Calculated properties

gaseous AlH2(NMe2), name: (dimethylamido)dihydridoaluminium | G0W0@ωB97X-D3(BJ)//ωB97X-D3(BJ) (remark: not checked against measurements) | binding energy of occupied level 8, counted from the highest, with levels of like energy grouped 15.6 eV | binding energy of occupied level 9, counted from the highest, with levels of like energy grouped 16.4 eV | binding energy of occupied level 10, counted from the highest, with levels of like energy grouped 20.4 eV | binding energy of occupied level 11, counted from the highest, with levels of like energy grouped 23.0 eV | binding energy of occupied level 12, counted from the highest, with levels of like energy grouped 27.5 eV